Calculated properties

As measured, CaSnO3 (Pnma) has a thermal conductivity of 0.0302 W/(cm K) (317.9 K, specimen density 5.08 g/cm3, 0.57% water absorption, second run). When post-perovskite calcium stannate is calculated with DFT-r2SCAN, the lowest optical phonon frequency at Γ (imaginary shown as negative) is 90.14 cm⁻¹, the mean phonon thermal conductivity κ_ph at a temperature of 300 K is 12.86 W/mK and the average lattice thermal conductivity of the isotopically pure crystal at 300 K is 13.11 W/mK.

We ran DFT-r2SCAN on Ba6 O8 Zr1 (space group Fm-3m) and found that its lowest optical phonon frequency at Γ (imaginary shown as negative) is 25.75 cm⁻¹, its mean phonon thermal conductivity κ_ph at a temperature of 300 K is 1.952 W/mK and its average lattice thermal conductivity of the isotopically pure crystal at 300 K is 1.955 W/mK.

When S1 Se1 Sn4 Te2 (space group R3m) (external pressure of 3 GPa) is calculated with DFT-r2SCAN, the lowest optical phonon frequency at Γ (imaginary shown as negative) is -31.38 cm⁻¹.

We ran optB88-vdW on RuB (space group P-6m2) (+2% biaxial strain in the (10-10) plane) and found that its lowest optical phonon frequency at Γ (imaginary shown as negative) is 466.6 cm⁻¹.